Computed values

G0W0 from r²SCAN + r²SCAN relaxation energies predicts that a Pt interstitial (Pt(i)) in C-type dysprosium(III) oxide (remark: a lower state may be missing; spin-orbit coupling matters here, and is left out; less sure for a partly filled d or f shell; the host's gap may be too narrow; not converged with the cell's size; not checked against measurements) has a (2+/0) transition level above the valence band of 2.40 eV and a (0/2−) transition level above the valence band of 4.00 eV.
RPBE//rev-vdW-DF2 gives CH3CNHCH2 adsorbed on CoSi2(110) exposing both Co and Si atoms (remark: the same calculation in rev-vdW-DF2 missed its lab check) a formation energy (gas-phase references: CH4, NH3, H2) of 3.89 eV.
r²SCAN gives Ga at the Mg position paired with Al at the Mg position (Ga(Mg)–Al(Mg)) in MgO (magnesia) (charge state 0) a net atomic charge from Bader analysis for one Mg atom 4.5 Å from the center of the defect of 1.68 e and a net atomic charge from Bader analysis for one Mg atom 5.4 Å from the center of the defect of 1.67 e.
LAK on r²SCAN geometries predicts that a Ga atom (bonded to 4 O; 3.10 Å from the defect) at interstitial H (charge -1; as a hydroxyl; nearest metals Zn at 2.4 Å, In at 2.7 Å, In at 3.1 Å, Ga at 3.1 Å and Ga at 3.2 Å) in a-InGaZnO (In:Ga:Zn = 4:1:1) (remark: such values missed their lab check; a learned potential made the glass; it may ionize in a larger cell; metals trap two of the electrons, and in HSE06 such forms are almost never as stable as charge +1; includes a lasting rearrangement of the glass) has a ⁷¹Ga C_Q of 19.9 MHz.